DFT results

Compound; Space group; System; Theory; Calculated largest spacing between adjacent energy levels near the Fermi level [eV]; Calculated gap between the highest occupied and lowest unoccupied levels [eV]
monoclinic TaS4 (tantalum sulfide); C2/c; Se substituting for S (Se_S) (site 4 of 4), substituted fraction x = 1/32; DD-RSH-CAM+SOC; 1.459; 1.459